When B2 LuPd (r2SCAN-optimized geometry) is calculated with LAK, the mean Fermi velocity v_F is 8.95 ×10⁵ m/s.
We ran r²SCAN+rVV10 on an inhibitor layer of chlorotrimethylsilane (bound by SiMe3Cl + H* → SiC3H9* + HCl) on OH-terminated amorphous SiO2 (4.1 OH nm⁻²) (inhibitor coverage 0.7 nm⁻² (molecules), 1.45 nm² cell) (remark: one patch of a glass that a learned potential made; the slab has a lower form; this layer may not form) and found that its average length of the Si–O bonds anchoring the molecules to the surface is 1.65 angstrom, its mean Bader (QTAIM) charge of a molecule's largest adsorbed fragment is 0.89 e and its Δμ per cell vs. the uninhibited surface (positive for positive end outward) is 0.08 e Å.
When a Zn atom (bonded to 5 O; 2.71 Å from the defect) at interstitial H (charge -1; as H on metal; nearest metals Zn at 1.7 Å, Ga at 1.8 Å, Zn at 2.7 Å, Ga at 2.9 Å and Zn at 3.0 Å) in amorphous InGaZnO4 is calculated with r2SCAN meta-GGA (remark: such values missed their lab check; a learned potential made the glass; usually not the lowest form at this charge; the sign means little, as η is near 1), the ⁶⁷Zn quadrupolar coupling constant C_Q is -18.5 MHz and the quadrupole asymmetry parameter η is 0.90.
When the reaction Hf(OtBu)4 → Hf(OtBu)3* + OtBu* (Hf(OtBu)4 = tetrakis(tert-butoxo)hafnium) on OH-terminated amorphous Ta2O5 (4.7 OH nm⁻²) (at a gas pressure of 10 Pa, in a 1.27 nm² simulation cell) is calculated with transition-state theory on ωB97M-V//r²SCAN+rVV10 (remark: r2SCAN+rVV10 missed its lab check on sticking probabilities; crowded by its periodic images; one patch of a glass that a learned potential made; the slab has a lower form; with estimated vibrations), the log10 of the surface reaction rate constant relative to the adsorbed state, k in s⁻¹, T = 250 °C is 4.4.
We ran RPBE//rev-vdW-DF2 on the reaction POF3* → PF3* + O* on Rh(211) (remark: not checked against measurements) and found that its reaction energy with each species adsorbed separately is -0.84 eV.
We ran r²SCAN+rVV10 on polar orthorhombic (Pca21) ZrO2 (biaxially strained (+3%) (101) film, monodomain state, direction 1 the long axis and direction 3 the polar axis, with P measured from fluorite) (remark: not checked against measurements) and found that its stiffness coefficient C44 is 72 GPa, its stiffness coefficient C55 is 31 GPa and its stiffness coefficient C66 is 90 GPa.
When a shorted capacitor of tetragonal (P4mm) PbTiO3 (001) between VN(001) electrodes (17 cation planes thick, ending in PbO, rock-salt VN strained to fit the film, abrupt single-domain model) is calculated with r²SCAN+rVV10 (remark: not checked against measurements), the lower principal misfit strain in the electrode fitted to the film (+ tensile, − compressive) is -5.3 % and the principal strain ε_max of the electrode constrained to the film lattice (negative if compressive) is -5.3 %.
We ran LAK on r²SCAN geometries on a Zn atom (bonded to 4 O at 1.88 to 2.19 Å) in amorphous In-Ga-Zn oxide (In:Ga:Zn = 1:4:1) (defect-free, quenched sample 2) (remark: such values missed their lab check; a learned potential made the glass) and found that its ⁶⁷Zn quadrupolar coupling constant C_Q is 48.4 MHz.
We ran PBE0-D3(BJ)/SMD//B3LYP-D4 with 12 explicit outer waters on the complexation of aqueous As(OH)3 by C6H6O2 to form As(C6H4O2)(OH) plus 2 H2O (ligand, in any protonation state: catecholate) (remark: not checked against measurements, and ωB97M-V/SMD's mean absolute error on binding constants is 1.8 log units; a structure keeps a stray imaginary mode) and found that its common logarithm of the reaction equilibrium constant at 25 °C is -1.4.
When gaseous MoO(OH) (name: hydroxooxomolybdenum) is calculated with ωB97X-D3(BJ), the Hirshfeld charge q(Mo) is 0.60 e, the Hirshfeld charge on the terminal O atom bonded to the central Mo is -0.39 e, the hydroxo ligand Hirshfeld charge q(OH) is -0.21 e, the Hirshfeld ρ_s(Mo) is 2.92, the Hirshfeld spin population on the terminal O atom bonded to the central Mo is 0.02 and the Hirshfeld spin population of the OH ligand is 0.06.
When polar orthorhombic (Pca21) ZrO2 with Sc on 6.25% of the cation sites and F on 3.12% of the anion sites (stress-free, one quasi-random Zr30Sc2O62F2 cell, lowest unconstrained path found for polarization reversal in 32 formula units) is calculated with DFT-LDA (remark: not checked against measurements), the energy barrier for polarization reversal is 44.5 meV per formula unit.
When Er replacing Sn in cassiterite (SnO2) is calculated with r2SCAN meta-GGA, the Er–O nearest-neighbour bond length for charge 0 is 2.11 angstrom, the off-center displacement of Er (charge state 0) is 0.15 angstrom, the Er–O nearest-neighbour bond length for charge -1 is 2.16 angstrom and the off-center displacement of Er (charge state -1) is 0.00 angstrom.
When the isolated neutral Al–Cl diatomic system (lowest state identified, spin-unrestricted SCF) is calculated with scalar-relativistic CCSD(T) (remark: unlike r2SCAN's), the net number of unpaired spins at a separation of 0.6 Å is 0.00.
When the gas-phase ion-pair formation e⁻ + CoCp(CO)(PH3) → CoCp(PH3)⁻ + CO⁺ + e⁻ is calculated with ωB97M-V//ωB97X-D3(BJ) (remark: not checked against measurements; the double hybrid and the other functionals disagree), the 0 K thermochemical threshold energy is 15.24 eV.
We ran RPBE-D3//r²SCAN+rVV10 on SF6 adsorbed on a free sheet of graphene (coverage 0.77 per nm², intact) (remark: not checked against measurements) and found that its binding energy to the surface (negative if bound) is -0.18 eV.
We ran rev-vdW-DF2 on r²SCAN+rVV10 geometries on the reaction Si-N + H2O → Si-OH + H-N of one molecule with one Si-N bond in a-Hf2Si2O5N2 (one typical site, r(Si–N) = 1.7 Å, CN of attacked Si = 2 O + 2 N, CN of leaving N = 3 Si, θ(Si–N–Si) = 122°, 123° from the reacting bond) (remark: barely checked against measurements; a learned potential made the glass; other bonds change too; probably about 0.2 eV too low, to judge by coupled cluster on molecules; the search is unsure in glasses with a metal; the highest of 2 saddles; the attacked bond doesn't fully break; a higher saddle may lie on the way) and found that its relative TS energy ΔE_TS (w.r.t. the gas-phase reactant and guest-free glass) is 1.27 eV.